Computed values

TS3 for Si–O cleavage by H3PO4 in the SiO2 cluster model Si(OH)2F-OSiH3 in aqueous solution, no further explicit waters, etchant at 1 mol/L, associative path; at this point: Si-O breaks by B3LYP-D4/C-PCM -> r(Si–O_leaving) 2.163 Å, imaginary frequency magnitude 73 1/cm
amorphous InZnO_x (In/Zn = 2/1), O atom (bonded to 3 In and 1 Zn; 2.95 Å from the defect) at an O vacancy (charge 0; the missing O was bonded to 3 In and 1 Zn; nearest metals In at 1.6 Å, In at 2.1 Å, In at 2.4 Å, Zn at 2.7 Å and In at 3.7 Å) by LAK on r2SCAN geometries (remark: such values missed their lab check; a learned potential made the glass; it may ionize in a larger cell) -> ¹⁷O quadrupole coupling constant (C_Q) -1.24 MHz
gaseous GeCl3(NEtMe), name: trichloro(ethylmethylamino)germane by binary-encounter-Bethe (BEB) theory on G0W0 levels//ωB97X-D3(BJ) (remark: not checked against measurements) -> Maxwellian electron-impact ionization rate coefficient at T_e = 2 eV 4.3e-16 m³/s, Maxwellian electron-impact ionization rate coefficient at T_e = 3 eV 4.1e-15 m³/s, Maxwellian electron-impact ionization rate coefficient at T_e = 5 eV 2.9e-14 m³/s, Maxwellian electron-impact ionization rate coefficient at T_e = 10 eV 1.6e-13 m³/s
GeS2 (amorphous), one triplet O2 molecule, at the migration bottleneck of one glass model, centred 2.51 Å from the nearest atom before gas insertion, tightest contact 3.06 Å from guest O to host S by r2SCAN+rVV10 (remark: not checked against measurements; a learned potential made the glass; the search can miss sites where the gas takes an electron or reacts) -> permeation barrier (highest point on the lowest-barrier path through the glass, relative to the free gas) 0.29 eV, diffusion barrier (highest point on the lowest-barrier path through the glass, relative to the lowest-energy site) 0.47 eV, zero-point energy correction to the permeation barrier 0.03 eV
beta-Ga2O3, complex formed by Li substituting for Ga and Ti substituting for Ga (LiGa–TiGa), charge +1, spin 1, on the Ga site with 4 O at a mean 1.84 Å and the Ga site with 6 O at a mean 2.00 Å, about C1 symmetry, nucleus: Ga with 4 O at 1.82 to 1.89 Å, 1.89 Å from the atom with the most spin by r2SCAN on HSE06 geometries (remark: the isotropic part lacks core polarization; in a test radical the isotropic part was over 25% off the all-electron value) -> isotropic hf interaction constant a of ⁶⁹Ga -40.2 MHz, Ga-69 dipolar hyperfine constant A_dip (A∥ = A_iso + 2A_dip) 0.69 MHz
β-Si3N4(0001) with 6.0 NH2 and 6.0 NH per nm², reaction N-H* + Zr(OMe)4 → N-Zr(OMe)3* + MeOH (first ligand exchange), 1.50 nm² cell by HSE06-D3(BJ)//r2SCAN+rVV10 (remark: not checked against measurements) -> adsorption energy E_ads of the reactant (negative = exothermic) -1.20 eV, reaction energy from separated reactants to separated products 0.08 eV, E(separated products) − E(separated reactants) at the best site found -0.50 eV, reaction energy from isolated reactants to adsorbed products (before desorption) -0.77 eV, desorption energy E_des of the gaseous product 0.85 eV
HF-mediated Si–Ge bond scission in the SiGe model cluster Si(OH)2F-GeH3 in water, 3 added explicit waters, c(etchant) = 1 mol/L, along the associative path by ωB97M-V/SMD//B3LYP-D4 (remark: this method missed its lab check) -> ΔE_elec of the reactant complex vs. separated reactants -36.8 kJ/mol, electronic energy of TS1 (Si–F bond formation and 2 H transfers) relative to the separated reactants -18.8 kJ/mol, electronic energy of formation of the first intermediate (adduct) from the isolated reactants -46.1 kJ/mol, ΔE_elec of the Si–Ge bond-breaking transition state TS2 vs. separated reactants 15.9 kJ/mol, INT2 electronic energy relative to infinitely separated reactants (bond broken, new substituent on the central atom) -4.2 kJ/mol, E(TS3) − E(separated reactants) for the step with 2 H transfers 1.3 kJ/mol
first intermediate in the aqueous cleavage of the Si-Si bond of Si(SiH3)2(OH)-SiH3 (a cluster model of silicon) by NH3, 3 further explicit waters, etchant at 1 mol/L, associative path; at this point: adduct by ωB97M-V/SMD//B3LYP-D4 -> Wiberg index of the scissile Si–Si bond to the leaving group 0.83, partial charge on the central Si from IAO population analysis 0.61 e, net atomic charge of the leaving Si from IAO population analysis 0.20 e, WBI of the newly formed Si–N bond 0.27
rutile (TiO2), Co substituting for Ti (CoTi), overall spin moment 4 μB when the defect charge is -1, 3 μB when it is -2 by r2SCAN + one-dimensional multiphonon theory with HSE06 coupling (remark: the spin is unsure; a lower electronic state was found; depends on the cell's size; the host also self-traps holes; from an extrapolated curve; other routes probably dominate; depends on where the coupling is taken; such values missed their lab check badly, and real capture can be far faster) -> direct multiphonon hole capture cross-section at room temperature, charge state -2 4.7e-19 cm²
molybdenum silicide (Mo3Si) (space group Pm-3n, No. 223), bound Ar–vacancy pair, with the vacancy on the Si site,, Ar adjacent to 12 Mo by r2SCAN+rVV10 on rescaled r2SCAN geometries (remark: not checked against measurements; the small cell strains the interstitial, raising its energy) -> ZPE-uncorrected E_bind(Ar_i–vacancy) with attraction taken as positive 6.88 eV, E_b(Ar–vacancy) for interstitial Ar (positive = bound, incl. r²SCAN ZPE) 6.93 eV
formation of CH3COOH and Si(OH)(GeH3)(SiH3)(OGeH3) from CH3C(O)OOH and Si(OH)(GeH3)2(SiH3) in aqueous solution, pure water as a continuum only, non-dissociated solutes at 1 mol/L by PBE0-D3(BJ)/SMD//B3LYP-D4 (remark: checked against only a few measurements) -> Gibbs free energy change for the reaction at 25 °C -423.3 kJ/mol
MeOH adsorbed on bare tetragonal SrTiO3(001), TiO2-ended, adsorbed without dissociation, 0.83/nm² by r2SCAN+rVV10 (remark: the real surface's reconstruction is left out) -> electronic adsorption energy ΔE_ads, exothermic negative -1.13 eV
θ-Al2O3, Al monovacancy (VAl), at the Al site with 4 O neighbors (average distance 1.77 Å), spin moment 2 μB in the -1 charge state and 1 μB in the -2 charge state, with the -1 charge state in a metastable structure by r2SCAN (remark: from an extrapolated curve; such barriers missed their lab check, and real ones can be far lower) -> classical barrier for hole capture at charge state -2 (configuration-coordinate diagram) 0.01 eV, nonradiative hole capture barrier in the Marcus approximation, charge state -2 before capture 0.00 eV
monoclinic HfO2 (space group P21/c), vacancy of Hf next to interstitial H, net spin 0 μB at charge -1 and 1 μB at charge -2, in a metastable form at charge -2 by HSE06 (remark: one charge is never the lowest (negative U); such values missed their lab check) -> Franck–Condon relaxation energy in charge state -2 after a vertical transition from charge state -1 3.98 eV
H-passivated Si(111) (one H per top-layer Si), recoil ejection of SiH from the surface, group recoil of SiH at polar 50° from the outward normal, random open azimuth, Si of the group 1.50 Å below the topmost atom with 3 bonds to surface Si atoms, 1.15 nm² slab cell, 0 K by PBEsol on r2SCAN geometries (remark: the same calculation in r2SCAN missed its lab check on differences between elements' cohesive energies) -> frozen-fragment dissociation energy for loss of neutral SiH 6.85 eV
AbC–BccB-stacked parallel van der Waals heterobilayer of GaSe-type InS on SnSe2, stacking order: bottom → top, anions: uppercase, in-plane lattices: strained to match by optB86b-vdW (remark: not checked against measurements) -> VBM energy with the top-side vacuum level set to zero -6.157 eV, vacuum-aligned CBM (top-side vacuum reference) -5.446 eV
HfZrO4 (space group Pc), Al on Zr's site next to Ta on Hf's site, polar orthorhombic phase, Hf and Zr in alternate (001) planes, charge +1, spin 1/2, about C1 symmetry, nucleus: Zr with 7 O at 2.04 to 2.48 Å, 2.48 Å from the atom with the most spin by r2SCAN on HSE06 geometries (remark: hardly checked against measurements for such a metal; a lower, rearranged state exists; the isotropic part is numerically unsure by about 3 MHz; the isotropic part lacks core polarization; in a test radical the isotropic part was over 25% off the all-electron value) -> a_iso(⁹¹Zr) 5.68 MHz
the reaction Al(CH3CH(CH2)CH3)Cl* → AlCl* + CH3CH(CH2)CH3* on Al/Cu-terminated η2-CuAl(001) (axes b < c < a) by rev-vdW-DF2 (remark: this method missed its lab check; the saddle has no imaginary mode on a rigid slab) -> forward barrier E_a,fwd, referenced to the adsorbed reactant 0.61 eV
amorphous InGaZnO4 with 6.9 OH per nm², band of the antisymmetric Si-O stretch of O bonded to C and Si (mixed with the O-C stretch of CH2 bonded to C and O; skeletal bend at Si bonded to four O; one mode per cell) at the reacting site after the step O-H* + Si(OEt)4 → O-Si(OEt)3* + EtOH, 1.2 nm² cell by rev-vdW-DF2 (remark: one small patch, and a learned potential made the glass; the product may have lower forms) -> mean length of the bonds involved in the stretch 1.658 Å
c-BN, antisite B on the N sublattice (BN), charge +3, spin 1/2, about C1 symmetry, nucleus: B with 3 N at 1.52 to 1.57 Å and 1 B at 1.74 Å, 1.74 Å from the atom with the most spin by HSE06 (remark: this charge is never the stable one; in a test radical the isotropic part was over 25% off the all-electron value) -> smallest-magnitude principal value of the ¹¹B hyperfine tensor 25.8 MHz, principal ¹¹B hyperfine coupling constant with the second-largest absolute value 27.9 MHz, largest-magnitude principal value of A(¹¹B) 80.9 MHz, core spin-polarisation contribution to the ¹¹B Fermi contact term -21.8 MHz
hafnium carbide (HfC) (space group Fm-3m, No. 225), W substituting for Hf (WHf) by r2SCAN (remark: not checked against measurements) -> solution energy of W relative to bulk W and bulk Hf 2.06 eV
bulk solid phase of LaF3 (space group P-3c1), etch reaction LaF3(s) + 2 H2O(g) → LaF(OH)2(g) + 2 HF(g) by rev-vdW-DF2//r2SCAN+rVV10 (remark: only r2SCAN+rVV10 has a lab check's verdict) -> overall reaction energy per atom removed 5.32 eV
interstitial H in amorphous In-Hf-Zn oxide (In:Hf:Zn = 3:1:2), 145-atom sample no. 1 by HSE06 (remark: a learned potential made the glass; the activation energy is too high, to judge by measurements on In-Ga-Zn oxides) -> percolation threshold energy for long-range hopping above the most stable site, charge state +1 1.16 eV
a-InGaZnO (In:Ga:Zn = 1:1:2), Zn atom (bonded to 4 O; to 5 O without the defect; 2.90 Å from the defect) at interstitial H (charge -1; as H on metal; nearest metals Zn at 1.6 Å, Ga at 1.8 Å, Zn at 2.9 Å, Ga at 3.0 Å and Ga at 3.3 Å) by LAK on r2SCAN geometries (remark: such values missed their lab check; a learned potential made the glass; usually not the lowest form at this charge; includes a lasting rearrangement of the glass) -> ⁶⁷Zn C_Q -23.5 MHz